Simulation summary

dried a-SiO2 slab with a free OH coverage of 1.4 nm⁻² and strained Si exposed at the surface, C atom (in CO; bonded to O, and to O and Si of the surface) of reacted CO (inserted into a surface Si-O bond), coverage 0.69 × 10¹⁴ cm⁻² by r2SCAN ΔSCF on r2SCAN+rVV10 geometries (remark: its lab check passed, but had no case like this; one small patch, and a learned potential made the glass; the surface is metastable, as it has a lower form; other products may be lower; less sure, as electrons probably drifted into a level that the hole pulls down) => core-level C 1s binding energy (from the vacuum level of the adsorbate-free surface, calibrated to one measured line) 294.43 eV
clean Si(100)-p(2×2) with buckled dimers, C atom (bonded to 3 H and Si; one of 3 alike) of intact adsorbed SiMe3Cl, coverage 0.85 × 10¹⁴ cm⁻² by r2SCAN ΔSCF on r2SCAN+rVV10 geometries (remark: its lab check passed, but had no case like this; at best metastable, as a reacted form is lower) => core-level C 1s binding energy (from the vacuum level of the adsorbate-free surface, calibrated to one measured line) 289.87 eV
(2×2)-O/Ru(0001) (0.25 ML, hcp hollow), C atom (bonded to 3 H and S) of intact adsorbed MeSH, coverage 0.99 × 10¹⁴ cm⁻² by PBEsol ΔSCF on r2SCAN+rVV10 geometries (remark: its lab check passed, but had no case like this) => core-level C 1s binding energy (from the Fermi level, calibrated to one measured line) 284.76 eV
amorphous Al2O3 with 7.2 OH per nm², C atom (bonded to H, C and N; 1.0 Å above the adsorbate-free surface's top heavy atom) of intact adsorbed imidazole, coverage 0.90 per nm² by PBEsol ΔSCF on r2SCAN+rVV10 geometries (remark: one small patch, and a learned potential made the glass; the surface is metastable, as it has a lower form) => core-level C 1s binding energy (from the vacuum level of the adsorbate-free surface, calibrated to one measured line) 291.45 eV
surface-hydroxylated m-HfO2(-111) (2.3 OH_t and 2.3 OH_br per nm²), C atom (bonded to 3 H and O) of intact adsorbed Hf(MeCp)2Me(OMe), coverage 0.76 × 10¹⁴ cm⁻² by HSE06 ΔSCF on r2SCAN+rVV10 geometries (remark: its lab check passed, but had no case like this) => core-level C 1s binding energy (from the vacuum level of the adsorbate-free surface, calibrated to one measured line) 291.18 eV
bare Mo(110) slab, C atom (bonded to 3 H and C, and to Mo of the surface) of intact adsorbed acetylacetone (enol), coverage 0.89 × 10¹⁴ cm⁻² by r2SCAN ΔSCF on r2SCAN+rVV10 geometries (remark: its lab check passed, but had no case like this) => core-level C 1s binding energy (from the Fermi level, calibrated to one measured line) 285.14 eV